1. SiOCH model surface of methylated a-SiO2 (2.8 Si-CH3/nm², 1.4 OH/nm²), reaction C6H15Si* + H2 → C6H16Si + H* at a full inhibitor layer of butyl(dimethylamino)dimethylsilane (bound by SiMe2(nBu)(NMe2) + H* → SiC6H15* + C2H7N; 0.7 per nm²), supercell area 1.45 nm², p_gas = 10 Pa: transition-state theory on rev-vdW-DF2//r2SCAN+rVV10 (remark: r2SCAN+rVV10 missed its lab check on layers' densities and losses; one patch of a glass that a learned potential made; the slab may have a lower form) base-10 logarithm of the per-site net rate in s⁻¹ at 150 °C, assuming no competing reactions -27.3, base-10 logarithm of the per-site net rate in s⁻¹ at 250 °C, assuming no competing reactions -21.6, base-10 logarithm of the per-site net rate in s⁻¹ at 350 °C, assuming no competing reactions -17.7, base-10 logarithm of the per-site net rate in s⁻¹ at 450 °C, assuming no competing reactions -14.9